Simulation summary

DFT (PBEsol) run on Ba8Sr4O11N (space group C2) finished: a = 10.62 angstrom, unit-cell parameter b = 7.664 angstrom, unit cell dimension c = 12.65 angstrom
r2SCAN meta-GGA run on O8SnZr3 (space group I-42m, No. 121) finished: ΔE_f = -3.2 eV atom⁻¹
DFT (PBEsol) run on zincblende BePo, neutral Po_{Be}, 32-atom cell, Po-rich finished: E_f = 3.2 eV
HSE06 hybrid DFT run on CsK2O2Rh (space group I4/mmm, No. 139) finished: calculated widest gap in the density of states around E_F = 2.692 eV, calculated E_LUMO − E_HOMO = 2.692 eV, maximum atom-resolved spin moment = 1.243 μB
DFT (PBEsol) run on F3KLi2 (space group I4/mmm, No. 139), (100)-oriented surface, 3.8 Å film finished: electron affinity χ = 1.1 eV
HSE06 hybrid DFT run on TiNb3C2As2 (space group P3m1) finished: calculated bandgap = 0.0 eV
HSE06 hybrid DFT run on Ca2Ir4ZnP3 (space group P-4m2), neutral Ca interstitial, 30-atom cell finished: DOS within ~0.4 eV of E_F = 0.239 states/eV per atom
DFT (PBEsol) run on BaGeIrO6 (space group P312, No. 149), (11-20)-oriented surface, 5.1 Å film (remark: not the ground state) finished: net magnetization = 0.1 μ_B/atom
DFT-LDA run on MgS2 (space group R-3m, No. 166), (11-20)-oriented surface, 3.9 Å film finished: VBM depth below vacuum = 5.7 eV
B1WC run on Cd5ZnS4Te2 (space group Pmm2) finished: calculated bandgap = 1.2 eV
r2SCAN meta-GGA run on CoFeGaRu (space group F-43m, No. 216), Al_{Co}, 1 in 8 finished: DOS within ~0.4 eV of E_F = 0.422 states/eV per atom, electron spin polarization in an energy window around E_F = -11.30 %, total spin moment per cell = 36.47 μB, maximum atom-resolved spin moment = 3.071 μB
optPBE-vdW run on AuC2Nb4Sn (space group C2/m, No. 12) finished: DOS within ~0.4 eV of E_F = 0.412 states/eV per atom